Calculated properties

compound, symmetry, system, method, remark, result
diffusion of the substitutional Ru–V_Al complex along the [1-10]-axis Σ3 (112) symmetric tilt grain boundary of RhAl (CsCl type), -, -, RPBE, "not checked against measurements; the defect's lowest form includes an antisite, and might come apart; a path might leave an antisite behind", migration energy barrier in the [1-10] direction 2.41 eV
GaSb, -, "Sb-site N, uncharged", PBEsol (partly with r2SCAN force constants) + T-matrix, not checked against measurements; the host's gap nearly or wholly closes in this functional; sensitive to a small gap between the defect's levels, "lowest resonant phonon-scattering frequency, sharp or broad, from the scattering phase shifts 2.4 THz"
non-crystalline In-Ga oxide of metal composition In:Ga = 1:5, -, "O atom (neighbours Ga at 1.78 Å (which has 4 O), Ga at 1.85 Å (5 O), Ga at 2.03 Å (5 O)), quenched structure 3, no defects, broadening of 1 eV, energy axis shifted so the ZnO peak matches experiment", r2SCAN with half a core hole, such values missed their lab check; a learned potential made the glass, "oxygen K-edge XAS onset (0.25 Mb cross-section threshold) 532.85 eV; E_centroid (O K-edge XAS, 528–548 eV) 539.44 eV; location of the 1st of 4 maxima in the O K-edge absorption cross-section 535.2 eV; O K-edge XAS peak position (peak 2 of 4) 537.5 eV; E_peak (O K-edge absorption, peak 3 of 4) 540.9 eV; X-ray absorption peak energy E_p (O K edge, 4th of 4 peaks) 544.9 eV"
rhombohedral Bi2Te3, #166, Bi-site In, DFT-HSE06, -, minimum In–Te interatomic distance in charge state -2 3.13 Å; In dopant offset from the lattice site at q = -2 0.02 Å
HfO2 (polar orthorhombic Pca2₁) doped with Eu on 6.25% of the cation sublattice and charge-balanced by vacancies on 1.56% of O sites, -, "fully relaxed, one Hf30Eu2O63 SQS, uniform switching through the tetragonal P4_2/nmc structure", DFT-r2SCAN, not checked against measurements; the tetragonal structure is distorted, "transition-state energy for polarization switching, relative to the initial polar state 69.7 meV per formula unit; energy of the switched state relative to the initial state, with the dopant sites unchanged 25.7 meV per formula unit; spontaneous polarization P_s (half the switched charge along c) 47.1 μC cm⁻²"
Cl substituting for Si at the coincidence interface of Si-terminated CoSi2(111) with Ta-terminated WC-type TaN(0001), -, "one solute atom per 0.86 nm², matched at 7:12 surface cells, rotated by 10.9°, TaN strained by -2.2% and -2.2%", DFT-PBEsol, "the same calculation in r2SCAN missed its lab check; an idealized interface, with no sites tried inside the TaN; the conductor would break within itself first", "effect of solute on work of separation, per solute atom, Rice-Wang (positive = cohesion-enhancing, negative = embrittling), TaN-side fracture surface carrying the solute -3.23 eV"
amorphous SiO2 surface carrying 4.1 × 10¹⁴ OH/cm², -, "band of the symmetric N-C stretch of CH3 bonded to N (one mode per cell) at the reacting site after the step O-H* + SiMe3(NMe2) → O-SiMe2(NMe2)* + CH4, 1.5 nm² per periodic cell", r2SCAN+rVV10, "not checked against measurements; one small patch, and a learned potential made the glass; noisy force constants; the product may have lower forms", IR band intensity per simulation cell (electric field along the surface normal) 0.7 km/mol
single Pb atom adsorbed on monolayer 1T-PtSe2, -, -, DFT-PBEsol, the same calculation in r2SCAN+rVV10 missed its lab check on barriers, E_a for hopping along the fast-diffusion direction 0.154 eV
HfO2, #29, "Hf-site Y neighboring O-site F, charge -1, spin 1/2, on the O site with 3 Hf at a mean 2.10 Å, about C1 symmetry, nucleus: Hf with 6 O at 2.07 to 2.40 Å and 1 F at 2.16 Å, with the most spin", r2SCAN on HSE06 geometries, this charge is never the stable one; the electron may be partly the host's own, site spin magnetisation (Voronoi-cell integration) 0.265 electrons
4H-SiC, #186, "Si-site Ga neighboring C-site B, 4H polytype, charge -1, spin 1/2, on the hexagonal site of Si and the quasi-cubic site of C, about Cs symmetry, nucleus: Si with 3 C at 1.89 to 1.90 Å and 1 B at 1.91 Å, 1.91 Å from the atom with the most spin", DFT-HSE06, the isotropic part lacks core polarization, isotropic hyperfine constant a(²⁹Si) 20.9 MHz; A_dip(²⁹Si) (A∥ = A_iso + 2A_dip) 0.92 MHz
Al on Si's site with added H near the interface of nitrided SiO2 on the polar faces of 4H-SiC, -, "5.8 Å into 4H-SiC from interface 1, Si face (0001) of 4H-SiC against nitrided SiO2", DFT-HSE06, one site in one model; not checked against measurements, "energy to release H into an interstitial site 4.9 Å into 4H-SiC, Fermi level at the 4H-SiC valence-band maximum 0.65 eV; binding energy (positive if bound) relative to interstitial H 4.9 Å into the 4H-SiC, Fermi level at mid-gap of 4H-SiC 1.16 eV; binding energy (positive if bound) relative to interstitial H 4.9 Å into the 4H-SiC, Fermi level at the CBM of 4H-SiC -0.60 eV"
one Pt adatom on Si(111):F (one F on each surface Si), -, -, r2SCAN+rVV10, "this method missed its lab check on barriers; the adatom is metastable, as it's lower once it enters or rearranges the surface; a lower route may have been missed; it lies within the top layers, so is no ordinary adatom; the saddle lies beneath the surface; an idealized termination", E_a for hopping along the fast-diffusion direction 0.546 eV
"near-interfacial As-centered dangling bond (back-bond atoms: 2 Ga) in Al2O3-covered, As-terminated GaAs(001)", -, "0.7 Å into the GaAs from interface 1, the upper As-terminated (001) face of GaAs against Al2O3, total charge 0, reaction: As-H → H in one of that atom's back bonds", DFT-r2SCAN, one path at one site in one model; the bonds that change differ from those named; the products have a lower arrangement; not checked against measurements, "back-reaction barrier, E_b,rev 0.07 eV; E_FS − E_IS 1.62 eV"
"substrate-free Hf0.5Zr0.5O2 film with a thickness of 6 cation layers, cut parallel to the (001) plane of the polar Pca21 crystal", -, "polar axis c, Hf and Zr in alternating planes, 1×2 cell, with 2 OH⁻ on the positive face and 2 H⁺ on the negative face, doped with 1 Ba for Hf and 1 O vacancy per 53 Å² cell, dopants in the outermost cation layer at the negative face", one-shot HSE06 on r2SCAN+rVV10 orbitals and geometries, not checked against measurements, "solution energy per barium atom from rock-salt BaO, releasing monoclinic HfO2 -2.135 eV per Ba"
"rearranged form of fluorinated β-Ga2O3(010), with terminal F and bridging F", -, "recoil ejection of O from the surface, cell 1.37 nm², 0 K, O lying 1.75 Å below the highest atom (3 O-Ga bonds to the surface) recoiling with 12.45 eV at 50° from the outward normal, azimuth random and open, single trajectory", r2SCAN molecular dynamics, -, atomic-sphere magnetic moment of the O at t = 82.7 fs 1.57 μB
subsurface F interstitial at the Al-terminated RuAl(100) surface, -, "7 F adatoms per cell (9.8 nm⁻²), the most weakly bound one moved to its preferred subsurface site no deeper than 2.15 Å while the rest remain adsorbed", rev-vdW-DF2, -, greatest distance moved by a host atom under the combined influence of the cell's F atoms 1.71 Å; host-lattice strain energy per cell due to all F atoms 3.43 eV
bare (110)-oriented tantalum surface, -, "O atom (in CO; bonded to C, and to 3 Ta of the surface) of reacted CO2 (split into CO (on Ta) and O (on Ta)), θ = 0.81 nm⁻²", PBEsol ΔSCF on r2SCAN+rVV10 geometries, other products may be lower, "O 1s BE (vs. E_F, one-point calibration to experiment) 532.54 eV"
otherwise H-covered InN(0001), -, "reaction H2(g) + C2H5* → H* + C2H6(g) (exchange with a surface group; the molecule's H atom bonds to the surface group's C atom, and the rest of the molecule stays on the surface) at a surface In atom, H on three top atoms in four, a neighbouring In bears H, 1.30 nm² cell", rev-vdW-DF2//r2SCAN+rVV10, not checked against measurements, "adsorption energy before reaction (negative if bound) -0.13 eV; energy change on going from the separated reactants to the separated products -0.17 eV; reaction energy from separated reactants to adsorbed products, before desorption -0.51 eV; desorption energy of the volatile product 0.34 eV"
bare (111)-oriented aluminum surface, -, "ordered monolayer of the carboxylic acid C11H5F17O2 (R-COOH → RCOO* + ½ H2, R = 1H,1H,2H,2H-perfluorodecyl), Γ = 2.9 molecules nm⁻², 1/cell", rev-vdW-DF2, this kind of calculation missed its lab check; such tilts were far too large, chain tilt angle from the surface normal 48 degrees
non-crystalline In-Ga oxide of metal composition In:Ga = 1:2, -, "Ga atom (bonded to 5 O; 2.36 Å from the defect) at interstitial H (charge -1; as a hydroxyl; nearest metals Ga at 2.4 Å, Ga at 2.6 Å, In at 2.6 Å, Ga at 2.7 Å and In at 3.0 Å)", HSE06 on r2SCAN geometries, "such values missed their lab check; a learned potential made the glass; metals trap two of the electrons, and in HSE06 such forms are almost never as stable as charge +1", NQCC C_Q for Ga-71 11.3 MHz
perovskite BaZrO3 with 1 Mg and 1 W both substituting for Zr per 8 formula units, -, "stress-free C2/m cell, most stable atomic arrangement found", r2SCAN+rVV10, not checked against measurements; its symmetry isn't settled, fraction of O character at the top of the valence band 0.98; proportion of the conduction band edge derived from tungsten states 0.58; proportion of the conduction band edge derived from zirconium states 0.23; proportion of the conduction band edge derived from oxygen states 0.17
AlH3(N(CH3)3) adsorbed on the (110) surface of molybdenum precovered with 14.3 Al per nm², -, slab cell with a surface area of 1.12 nm², RPBE//rev-vdW-DF2, the same calculation in rev-vdW-DF2 missed its lab check on clean surfaces; an adsorbed state may be short-lived; it may split as it lands, change in E_ads with respect to the pristine surface (positive = less strongly bound) 1.76 eV
antimonselite (Sb2Se3), -, "Sb-site Bi, 4c site, 6-fold coordinated by selenium, average site–Se distance 2.95 Å", DD-RSH-CAM, "spin-orbit coupling matters here, and is left out; a charge may not be stable", E(0/2+) - E_VBM 0.13 eV; E_CBM - E(0/2+) 1.24 eV
amorphous In-Ga-Zn oxide (In:Ga:Zn = 2:3:1), -, "O atom (bonded to 1 In and 2 Ga; 3.60 Å from the defect) at interstitial H (charge +1; as a hydroxyl; nearest metals Ga at 2.4 Å, Ga at 2.5 Å, In at 2.7 Å, Ga at 2.9 Å and Ga at 3.0 Å)", LAK on r2SCAN geometries, such values missed their lab check; a learned potential made the glass, ¹⁷O QCC (C_Q) 4.25 MHz
GaAs, -, "Ga-site Ti, charge 0, spin 1/2, about D2d symmetry, nucleus: Ti with 4 As at 2.51 to 2.52 Å, part of the defect and with the most spin", r2SCAN on HSE06 geometries, "transition-metal guests' couplings missed their lab check; much of the isotropic part may be the PAW potential's error; the orbital term is left out, and may be large; in a test radical the isotropic part was over 25% off the all-electron value", isotropic HFCC of titanium-47 -1.13 MHz
(0001)-oriented wurtzite GaN between shorted (110)-oriented vanadium electrodes, -, "8 cation monolayers thick, bcc vanadium strained to fit the film, single domain", PBEsol on r2SCAN+rVV10 geometries, "not checked against measurements; an interface reacted; a band edge is near the Fermi level in r2SCAN+rVV10, so carriers may spill into the film", out-of-plane electric field E_z inside the film (negative if antiparallel to P) 5.8 MV/cm
amorphous indium gallium zinc oxide with an atomic ratio of In:Ga:Zn = 1:4:1, -, "O atom (neighbours Ga at 1.81 Å (which has 4 O), Ga at 1.88 Å (5 O), Zn at 2.07 Å (5 O)), quenched structure 5, no defects, broadening of 1 eV, energy axis shifted so the ZnO peak matches experiment", r2SCAN with half a core hole, such values missed their lab check; a learned potential made the glass, "oxygen K-edge XAS onset (0.25 Mb cross-section threshold) 532.32 eV; E_centroid (O K-edge XAS, 528–548 eV) 539.30 eV; location of the 1st of 4 maxima in the O K-edge absorption cross-section 534.6 eV; O K-edge XAS peak position (peak 2 of 4) 537.8 eV; E_peak (O K-edge absorption, peak 3 of 4) 541.8 eV; X-ray absorption peak energy E_p (O K edge, 4th of 4 peaks) 545.2 eV"
amorphous indium gallium zinc oxide with an atomic ratio of In:Ga:Zn = 5:1:6, -, "Zn atom (bonded to 4 O; 2.62 Å from the defect) at interstitial H (charge -1; as a hydroxyl; nearest metals Ga at 2.4 Å, In at 2.5 Å, Ga at 2.5 Å, Zn at 2.6 Å and Zn at 2.6 Å)", DFT-r2SCAN, "such values missed their lab check; a learned potential made the glass; it may ionize in a larger cell; metals trap two of the electrons, and in HSE06 such forms are almost never as stable as charge +1; includes a lasting rearrangement of the glass", ⁶⁷Zn quadrupolar coupling constant C_Q -5.3 MHz; asymmetry parameter η of the electric field gradient tensor 0.66
clean Si-Co-Si trilayer-terminated CoSi2(111), -, "Al atom (in AlCl2; bonded to 2 Cl, and to Co of the surface) of reacted AlMeCl2 (split into AlCl2 (on Co) and CH3 (on Si)), θ = 0.91 nm⁻²", PBEsol ΔSCF on r2SCAN+rVV10 geometries, "its lab check passed, but had no case like this; its calibration, in a metal, may not carry over; other products may be lower", "Al 2p3/2 BE (vs. E_F, one-point calibration to experiment) 73.50 eV"
TiTaN2, #141, "O interstitial migration, via kick-out of N by O, along the fastest direction [001], p(O2) = 1 bar, assuming a dilute solution and no compound formation", PBEsol + harmonic transition-state theory on rescaled r2SCAN geometries and vibrations, "not checked against measurements; the real crystal is probably full of vacancies, unlike this ideal one; one saddle of the network is mostly a move of host atoms, with an assumed prefactor", log₁₀[Φ/(atoms m⁻¹ s⁻¹)] at 100 °C -22.9; log₁₀[Φ/(atoms m⁻¹ s⁻¹)] at 400 °C -4.9; log₁₀[Φ/(atoms m⁻¹ s⁻¹)] at 800 °C 3.5
AlN, -, "Al-site Co, μ_tot(q = -1) = 3 μB, μ_tot(q = -2) = 2 μB", HISS + one-dimensional multiphonon theory with HSE06 coupling, "such values missed their lab check badly, and real capture can be far faster", electron capture cross section by direct multiphonon emission at 300 K for the defect in charge state -1 4.9e-18 cm²
ordered Hf0.5Zr0.5O2, #7, "Hf-site Ta neighboring Zr-site Al, polar orthorhombic, layer-by-layer Hf/Zr ordering on (001), defect charge -1, total spin 1/2, defect point group ≈ C1", DFT-HSE06, -, integrated spin density summed over all Al sites 0.00 electrons; integrated spin density summed over all Hf sites 0.04 electrons; integrated spin density summed over all O sites 0.23 electrons; integrated spin density summed over all Ta sites 0.69 electrons; integrated spin density summed over all Zr sites 0.05 electrons